Computed values

| Formula | Space group | System | Theory | Remark | Result |
|---|---|---|---|---|---|
| formation of CH3* and OH* from CH3OH* on molybdenum (110) precovered with C6H6 at an areal density of 1.7 × 10¹⁴ cm⁻² | - | 1.75 nm² surface supercell | optB88-vdW//rev-vdW-DF2 | the same calculation in rev-vdW-DF2 missed its lab check on clean surfaces' barriers; the program warned about an electronic state; any barrier to entering the layer is left out | apparent activation energy relative to the gas-phase reactant 0.13 eV |
| CH3OH adsorbed on a Ru(0001) slab already carrying 3.1 Me-amd per nm² | - | 1.59 nm² cell, Me-amd: N,N'-dimethylacetamidinate | rev-vdW-DF2 | - | intra-adsorbate C–H bond length 1.10 Å; intra-adsorbate C–O bond length 1.43 Å; intra-adsorbate O–H bond length 0.97 Å |
| isolated Co adatom on Cu(111) covered with 0.25 ML of N | - | - | RPBE | the same calculation in r2SCAN+rVV10 missed its lab check on metal adatoms; the adatom is metastable, as it's lower once it enters or rearranges the surface; functionals disagree on its spin; the added element's arrangement is assumed | E_ads (vs. isolated atom, negative = bound) -4.663 eV |
| amorphous SiO2 surface with a free OH density of 1.4 nm⁻² | - | one impact of a neutral 50 eV Ar atom, θ = 75°, impact parameters 1.09 Å to O at 0.7 Å below the top and 0.87 Å to Si at 1.7 Å below the top, T = 0 K, depth z positive into the slab from the highest host atom, z < 0 above it | r²SCAN molecular dynamics | one trajectory, not a mean; a learned potential made the glass | projectile depth at 25.9 fs -2.36 Å; projectile depth at 30.1 fs -2.19 Å; projectile depth at 55.2 fs -1.23 Å; projectile depth at 80.3 fs -0.27 Å; projectile depth at 102.3 fs 0.42 Å; projectile depth at 139 fs -1.64 Å |
| amorphous In-Ga-Zn-O (In:Ga:Zn = 10:1:1) | - | O atom (bonded to 3 In and 1 Zn; 2.88 Å from the defect) at an O vacancy with one H 2.7 Å away (charge -1; as H on metal; the missing O was bonded to 3 In; the metals nearest to the vacant site are Ga at 1.6 Å, In at 2.1 Å, In at 2.1 Å, In at 2.2 Å and In at 3.9 Å) | LAK on r²SCAN geometries | such values missed their lab check; a learned potential made the glass; it may ionize in a larger cell; metals trap two of the electrons, and in HSE06 such forms are almost never as stable as charge +1 | ¹⁷O quadrupolar coupling constant C_Q 2.57 MHz |
| Ta substituting for Ti at the (113) twin boundary in C54 TiSi2 | - | one solute atom per 0.72 nm², with a the shortest axis and c the longest | RPBE | not checked against measurements; the fracture surfaces are metastable | Rice-Wang change in work of separation per solute atom, solute at its most stable site on either fracture surface (negative if embrittling) -0.08 eV |
| an In dangling bond (backed by two P and one O) with added H near the interface of HfO2 on In-terminated InP(001) | - | 1.0 Å into the InP from interface 2, the lower cation-terminated (001) face of InP against HfO2 | HISS | one site in one model; shallow levels aren't counted; a lower structure may be missing; a form with H as a separate proton is probably lower | lowest-energy charge state over the entire InP bandgap 0.00 e |
| O_i in a-In-Ga-Zn-O (In:Ga:Zn = 1:2:1) | - | at a site where it rests at charge 0 as a peroxide ion, with O bonded to Ga at 1.93 Å, Zn at 1.99 Å, and O bonded to Ga at 1.84 Å | HSE06 | a learned potential made the glass; not checked against measurements, and a related check on crystals missed; a single hole may be bound too weakly; one site in one model | (0/−1) charge transition level below the CBM 0.81 eV; (−1/−2) charge transition level below the CBM 1.52 eV; (0/−1) charge transition level above the VBM 2.06 eV; (−1/−2) charge transition level above the VBM 1.34 eV |
| tetragonal TiAlN2 | I4_1/amd, No. 141 | sulfur interstitial migration, resting state: S_N + kicked-out N | r²SCAN+rVV10 on rescaled r²SCAN geometries | not checked against measurements; the small cell strains the interstitial, raising its energy; the small cell strains the saddle, raising its energy; a lower path may have been missed; by separate channels that join only at a higher energy | diffusion barrier in the (001) plane without zero-point correction 3.57 eV; energy barrier to diffusion parallel to the (001) plane with zero-point vibrational energy from r2SCAN 3.57 eV |
| amorphous In-Zn oxide (In:Zn = 1:1) | - | Zn atom (neighbours O at 1.93, 2.00, 2.01 and 2.05 Å; nearest metal Zn at 3.02 Å), defect-free, quenched sample 6 | r²SCAN ΔSCF | not checked against measurements; a learned potential made the glass | Zn 2p XPS binding energy shift vs. the mean over Zn atoms in the defect-free film 0.23 eV |
| one N atom on free-standing monolayer 1H-MoS2 with O in place of one S of the upper face | - | - | r²SCAN+rVV10 | barely checked against measurements; bonds of the sheet break open | E(adsorbed) − E(sheet) − ½E(N2), deepest site 3.51 eV; deepest-site energy with respect to the adsorbed atom on the undefected layer -0.15 eV |
| Ir/Au(111) (single adatom, B step, triangular microfacet) | - | - | RPBE | the same calculation in r2SCAN+rVV10 missed its lab check on barriers; the adatom is metastable, as it's lower once it enters or rearranges the surface; functionals disagree on its spin | hop barrier on the terrace at the top of the step 0.205 eV |
| Ge-I | - | pair made of sulfur on a lattice site and an interstitial fluorine atom, at the measured lattice, charge -1, atom: Ge with 1 F at 1.85 Å and 3 Ge at 2.42 to 2.47 Å, 1.8 Å from the defect | HSE06 ΔSCF on r²SCAN geometries | such values missed their lab check; one k-point can split like atoms by about 0.3 eV | Ge 2p core-level binding energy shift from the defect-free crystal 0.37 eV |
| Ti-doped Σ5 (210)[001] symmetric tilt grain boundary of bcc W | - | area per solute atom of 0.90 nm² | r²SCAN | only its sign was checked against measurements | Rice-Wang change in work of separation per solute atom, solute at its most stable site on either fracture surface (negative if embrittling) -0.69 eV; change in ideal work of separation per area, solute in its most stable free-surface site on either side -0.12 J/m2 |
| hexagonal NbSi2 | P6_222, No. 180 | niobium-site yttrium | r²SCAN | - | QTAIM atomic charge q(Y) 1.36 e; magnetic moment on the Y atom 0 Bohr magnetons; V_rel 11.8 Å^3; shortest Y-Si interatomic distance 2.70 Å; shortest Y-Nb interatomic distance 3.26 Å |
| nickel interstitial in amorphous GeSe | - | energetically preferred site of each cell, arithmetic mean over cells | r²SCAN | not checked against measurements; a learned potential made the glass; charge or spin leaves the guest in some cells | (+2/+1) charge transition level above the VBM 0.16 eV; (+1/0) charge transition level above the VBM 0.34 eV |
| bare tetragonal SrTiO3(001), SrO-ended | - | ordered monolayer of the thiol C4H10S (R-SH → RS* + H*, R = butyl, H* on a surface anion), 3.3 molecules per nm², 1 per cell | BEEF-vdW on rev-vdW-DF2 geometries | this kind of calculation missed its lab check; such changes were mostly too negative | work function shift relative to the uncoated surface, from the vacuum potential step in the absence of band bending 2.33 eV |
| the reaction CoH(PF3)4* → Co(PF3)4* + H* on Co/Si-terminated CoSi(100) precovered with 5.1 CH3 per nm² | - | 1.56 nm² cell | optB88-vdW//rev-vdW-DF2 | the same calculation in rev-vdW-DF2 missed its lab check on clean surfaces' barriers; the barrier may be too high, as the path starts above the reactants' lowest state | apparent activation energy relative to the gas-phase reactant -0.29 eV |
| N3≡Si• + SH near the polar-face Si3N4/GaN interface | - | 5.1 Å inside the a-Si3N4 layer, measured from interface 2 with the N-face (000-1) of GaN | TASK | one site in one model; a metastable level in HSE06; a lower structure may be missing; the passivant also bonds to other atoms; its rebonding leaves an atom further out short of a bond; the defect moves or rebonds away from this site; the carrier is trapped on other atoms nearby; its depth differs with its charge; the same calculation in HSE06 missed its lab check | (+2/+1) charge transition level above the VBM of GaN 1.85 eV |
| the reaction NH3* → NH2* + H* on Ir(211) precovered with 1.6 (MeCp) per nm² | - | 1.82 nm² cell | r²SCAN+rVV10//rev-vdW-DF2 | the same calculation in rev-vdW-DF2 missed its lab check on clean surfaces' barriers | activation energy (E_a) relative to the adsorbed reactant state 1.01 eV; transition-state energy relative to the separately adsorbed products 1.81 eV |
| shorted parallel-plate capacitor made of (0001)-oriented WZ Al0.67Sc0.33N and (111)-oriented, titanium-terminated TiN electrodes | - | 8 cation planes thick, ordered alloy with zigzag chains of the rarer cation, rock-salt TiN strained to fit the film, abrupt single-domain model, polarized from bottom to top, with one added N atom in the layer of cation plane 3 from the bottom, one per 55 Å², neutral cell | LDA on r²SCAN+rVV10 geometries | not checked against measurements; the electrode is strained by up to 5.6% | formation energy of the inserted nitrogen atom relative to N2 at 0 K, uncorrected 1.50 eV |
| F-43m phase of BAs with Be-for-B substitution at 3.12% of the B positions (doping level 1.1×10²¹ cm⁻³) | - | neutral dopants in a periodic supercell, undoped r2SCAN lattice parameters, without SOC | HSE06 on r²SCAN geometries | this method missed its lab check | m_opt (pristine host, rigid-band model, equal hole density) 0.352 m₀; unscreened plasma frequency ħω_p (rigid-band model of the undoped host, same hole density) 2.11 eV |
| monoclinic ZrO2 | - | pair made of oxygen-site nitrogen and zirconium-site niobium, charge +1, spin 1/2, on the O site with 3 Zr at a mean 2.09 Å, about C1 symmetry, nucleus: O with 3 Zr at 2.06 to 2.15 Å, 2.82 Å from the atom with the most spin | r²SCAN on HSE06 geometries | this charge is never the stable one | ¹⁷O quadrupole coupling constant 0.66 MHz; net spin within the atom's Voronoi cell 0.026 electrons |
| dimerized Si(100) (2×1) with a monolayer of Cl, one on each dimer atom | - | surface Si atom (bonded to 3 Si, and to F of the adsorbate; 2.0 Å below the adsorbate-free surface's top heavy atom) beside reacted TaF5 (turned into ClF5Ta (with Cl from the slab, on Si)), areal coverage of 0.85 per square nanometer | HSE06 ΔSCF on r²SCAN+rVV10 geometries | its lab check passed, but had no case like this; other products may be lower | Si 2p3/2 binding energy (referenced to the vacuum level of the adsorbate-free surface, calibrated to one measured line) 106.57 eV; ΔE_B(Si 2p3/2) relative to the substrate line 1.50 eV |
| α-AlF3(01-12) at its fivefold-coordinated site | - | ligand transfer F* + TiCl4 → Cl* + TiFCl3, which hands Cl to a top Al atom (originally bonded to 5 F; already with 1 Cl in place of as many F), surface unit cell of 1.92 nm² | rev-vdW-DF2//r²SCAN+rVV10 | r2SCAN+rVV10 missed its lab check on barriers; a higher saddle may lie on the way; no saddle was found; other bonds change too; the barrier may be largely the molecule's release from another site; the ligand ends on another atom | overall barrier height with desorption, max(E_j − E_i) for state j after state i 1.39 eV |
| HfZrO4 | Pc | Mn on Hf's site, polar orthorhombic phase, Hf and Zr in alternate (001) planes, charge +1, spin 2, about C1 symmetry, nucleus: O with 2 Hf at 2.01 to 2.23 Å and 1 Zr at 2.16 Å, 4.01 Å from the atom with the most spin | r²SCAN on HSE06 geometries | a state with opposed spins is lower; the ground state is unsure | ¹⁷O quadrupole coupling constant 1.60 MHz; net spin within the atom's Voronoi cell 0.062 electrons |
| GeSe with an amorphous structure | - | reaction Ge-Ge + H2O → Ge-OH + H-Ge of one molecule with one Ge-Ge bond, at a 2.59 Å bond chosen for low transition-state and product energies, attacked Ge: 2 Se + 1 Ge, leaving Ge: 3 Se + 1 Ge at 107°, 116° and 122° to the bond | transition-state theory on r²SCAN+rVV10 | not checked against measurements; a learned potential made the glass; the highest of 2 saddles; no tunnelling or back reaction | decadic logarithm of the kinetic prefactor in s⁻¹ with the zero-point vibrational term at 900 °C 11.8 |
| amorphous In-Ga-Zn-O (In:Ga:Zn = 1:4:1) | - | Ga atom (bonded to 5 O at 1.85 to 1.97 Å), defect-free, melt-quenched sample 4 | r²SCAN | such values missed their lab check; a learned potential made the glass | ⁷¹Ga C_Q 13.3 MHz; EFG tensor asymmetry 0.15 |
| gaseous Rh(PF3)2 | - | name: bis(trifluorophosphine)rhodium | binary-encounter-Bethe (BEB) theory on G0W0 levels//ωB97X-D3(BJ) | not checked against measurements | σ_max (total electron-impact ionization) 18.8 Å²; electron ionization (EI) cross-section peak energy 97 eV |
| m-HfO2 | - | pair made of hafnium-site silicon and hafnium-site silicon, charge -1, spin 1/2, about C1 symmetry, nucleus: Hf with 7 O at 2.04 to 2.23 Å, 3.46 Å from the atom with the most spin | PBEsol on HSE06 geometries | this charge is never the stable one; the isotropic part lacks core polarization | A_iso(¹⁷⁷Hf) 11.9 MHz; dipolar ¹⁷⁷Hf hyperfine coupling constant T (A∥ = a_iso + 2T) 0.89 MHz |
| gallium zinc oxide (amorphous, 1 Ga per 5 Zn) | - | Zn atom (bonded to 4 O; 2.50 Å from the defect) at an O vacancy holding two H (charge +2; as one H on metal and a hydroxyl; the missing O was bonded to 4 Zn; nearest metals Zn at 1.9 Å, Zn at 1.9 Å, Zn at 2.3 Å, Zn at 2.9 Å and Zn at 3.1 Å) | r²SCAN | such values missed their lab check; a learned potential made the glass; the sign means little, as η is near 1 | C_Q(⁶⁷Zn) 22.3 MHz; EFG tensor asymmetry 0.99 |
| C_Si near the nitrided SiO2/4H-SiC(11-20) heterointerface | - | interface 1, 3.7 Å deep in SiC (4H polytype), site with C coordination number 4 | HSE06 | one site in one model; one charge is only metastable; this method missed its lab check | thermodynamic charge-state transition energy (0/-1) measured from the valence band top of 4H-SiC 3.18 eV; ε(0/-1) relative to the conduction band minimum of 4H-SiC, measured downward -0.04 eV; E(0/-1) − E_V, with E_V of amorphous SiO2 5.71 eV; E_CBM(a-SiO2) − ε(0/-1) 1.76 eV; thermodynamic charge-state transition energy (-1/-2) measured from the valence band top of 4H-SiC 3.40 eV; ε(-1/-2) relative to the conduction band minimum of 4H-SiC, measured downward -0.26 eV |